| Compound | Symmetry | System | Theory | Remark | Electron affinity χ [eV] |
|---|---|---|---|---|---|
| (10-10)-oriented LiGaPb<sub>2</sub>O<sub>6</sub> surface | #162 | 4.7 Å thick film | r2SCAN | - | 5.65 |
| (100)-oriented YSc<sub>4</sub>N<sub>5</sub> surface | #87 | 10.8 Å thick film | PBEsol | - | 3.31 |
| ZrSnS<sub>4</sub> | #8 | sheet, thickness 1 layer | LDA | - | 6.49 |
| (10-10)-oriented InNiF<sub>6</sub> surface | #148 | 4.4 Å thick film | HSE06 | doubtful: this k-mesh is coarse for a metal | 7.92 |